## orthorhombic NaY₄S₅ (Immm), NM calculation
r2SCAN results
ΔEf: -2.22 eV per atom

## triclinic Co₉Ga₈Sb₂ (P1̄)
r2SCAN results
largest atomic magnetic moment: 0.96 μ_B
magnetization: 0.28 T
absolute spin polarisation at the Fermi level: 16 %
lowest energy among non-FM spin configurations, referenced to FM: 7 meV per magnetic atom

## BeScTa2N4 (P2/m), (001) surface
r2SCAN results
specific surface energy: 1.47 J/m2

## rhombohedral ScHfZr₂N₄ (R3̄m)
r2SCAN results
atomic volume: 11.8 Å^3/atom

## hexagonal HgMo₂Te₄ (P6̄m2)
r²SCAN+rVV10 results
volumetric mass density: 8.13 g cm⁻³
energy above the convex hull of competing phases: 17 meV/atom
crystal binding energy relative to isolated atoms: 3.50 eV per atom

## rhombohedral Ag₂Cd₃Br₈ (R3̄m)
r²SCAN+rVV10 results
atomic volume: 28.2 Å^3/atom

## orthorhombic BeThN₂ (Pna2₁)
r2SCAN results
calculated VBM–CBM gap: 1.70 eV

## K6Ga13Ge13As8 (F-43m)
r²SCAN+rVV10 results
net magnetization: 0.00 Bohr magnetons per atom

## orthorhombic ZrMo₂N₄ (Pbcn)
r2SCAN results
K0: 263 GPa

## Pd4Ag3Hg (C2/m)
r2SCAN results
K0: 138 GPa

## orthorhombic dysprosium orthoferrite (Pnma)
r²SCAN+U results
remark: 4f moments left out
net magnetization: 0.00 Bohr magnetons per atom

## NaSr3SbO6 (R-3c), interstitial Li
r2SCAN results
Li–host binding energy for a single guest atom: -1.93 eV
single-Li insertion potential: -1.93 V
volume occupied by a single inserted Li atom: 10.0 Å3
change in total magnetization of the cell upon insertion of one Li atom: 0.96 μ_B